DFT results

crystal; symmetry; case; functional; result
Bi₂PdSn₃Sr₃; -; thin (101̄0)-oriented layer, about 14 Å thick (on the ordered crystal's own axes), with Ba for the outermost Sr; WC; vacuum work function 2.6 eV
(101̄1)-oriented HNi₂ surface; P3̄m1; 9.6 Å film; DFT-PBEsol; magnetization M 0.2 Bohr magnetons per atom